Computed values

tetragonal NaEuW2O8 in I-4 by r2SCAN -> electron effective mass 34.00 electron masses
CrFeCo14 in P4/mmm by r2SCAN -> field gradient Vzz (Cr) -0.18 ×10²¹ V/m², field gradient's asymmetry (Cr) 0.00, quadrupole coupling size (Cr) 0.651 MHz, highest NQR line (Cr) 0.326 MHz, field gradient Vzz (Fe) 0.09 ×10²¹ V/m², field gradient's asymmetry (Fe) 0.00
Ta5Cr4Mn in P4/mmm by r2SCAN -> sizes of spin moments (with spin-orbit coupling, Cr) 0.99 μB
tetragonal Cs8Au5I in I-4 by r2SCAN -> mean Bader basin volume (Cs) 41.7 Å³, mean Bader basin volume (Au) 52.4 Å³, mean Bader basin volume (I) 58.5 Å³
tetragonal Mg2NiIn in P4/mmm by r2SCAN -> electrons per atom (filled shells, Ni 3d) 9.1, band centre from the Fermi level (filled shells, Ni 3d) -1.65 eV, electrons per atom (filled shells, In 5s) 1.4, band centre from the Fermi level (filled shells, In 5s) -5.60 eV, electrons per atom (filled shells, In 5p) 2.8, band centre from the Fermi level (filled shells, In 5p) -3.17 eV
monoclinic CaZn3Ga2 in C2/m by r2SCAN -> nearest neighbours (Ga–Ga) 2.44 Å, nearest neighbours (Zn–Ga) 2.50 Å, nearest neighbours (Ca–Ga) 3.08 Å
monoclinic Fr5H3Br2 in C2/m by r2SCAN+rVV10 -> formation energy -0.90 eV per atom
LiInSnF6 in P-31c by r2SCAN -> electron density of states mass 0.64 m_e, effective density of conduction states at 300 K 1.3e+19 per cm³, distance to the next conduction band 1.09 eV, hole mass 1.3 m_e, hole density of states mass 1.9 m_e, effective density of valence states at 300 K 6.8e+19 per cm³
tetragonal YScNb2Ge2 in P4mm by r2SCAN -> interband ε2 (3 eV) 18, interband ε2 (5 eV) 8.0
Ag2Au5Sb in Cmmm by r2SCAN -> absorption of a small sphere in water (400 to 700 nm) 21 μm²/μm³, absorption of a small sphere in water (700 to 1350 nm) 2.8 μm²/μm³
orthorhombic Li2NiF4 in Imma by HSE06 -> sizes of the largest moments within atomic spheres (Ni) 1.75 μB
Mg2Rh3Sb in Cmmm by r2SCAN -> electrons per atom (filled shells, Rh 4d) 8.7, band centre from the Fermi level (filled shells, Rh 4d) -2.74 eV, electrons per atom (filled shells, Sb 5s) 1.5, band centre from the Fermi level (filled shells, Sb 5s) -11.23 eV, electrons per atom (filled shells, Sb 5p) 3.4, band centre from the Fermi level (filled shells, Sb 5p) -5.27 eV
Sc5Zr4Ag in P4/mmm by r2SCAN -> shear modulus 35.6 GPa, Young's modulus 91.7 GPa, Poisson ratio 0.29, density 5.04 g/cm³, hydrostatic bulk modulus 72.8 GPa, universal anisotropy index 0.69
cubic CuAl7 in Fm-3m by r2SCAN -> formation energy -0.01 eV per atom
rhombohedral Li2MnBr6 in R-3 by r2SCAN+U+rVV10 shifted to the HSE06 gap -> computed onset above band gap 0.33 eV, onset of direct absorption at 10 per μm 1.52 eV, direct absorption at 589 nm 28 per μm, efficiency of an ideal solar cell 0.5 μm thick by direct absorption 23.2 %
monoclinic Pd3AuSn in C2/c by r2SCAN -> permittivity at 633 nm (ε1) -6.3, permittivity at 633 nm (ε2) 14